DFT results

Calculations on orthorhombic ordered W0.5Mo0.5As2Te2 (space group Pmma, orthorhombic) with r2SCAN, without spin-orbit coupling, at 300 K yield a DOS effective mass of electrons mde of 1.67 m0 and a m*_DOS,h of 1.45 m0. With a calculation of effective masses (r2SCAN on HSE06's structure, without spin-orbit coupling), we obtain for tetragonal CdSb2O4 (space group P42/mbc, tetragonal) a DOS effective mass of electrons mde of 0.91 m0, a m*_DOS,h of 5.37 m0, a mean hole effective mass mh* of 1.82 m0, a minimum interband spacing to the next-higher band over near-edge electron states of 0.20 eV, a minimum directional electron effective mass of 0.95 m0 and a largest principal value of the conduction-band effective mass tensor of 0.96 m0.